Q: What does rev-vdW-DF2 give for Nb₂CP MAX phase(112̄0) surface (d_slab = 4.9 Å)?
A: The vacuum work function is 4.6 eV.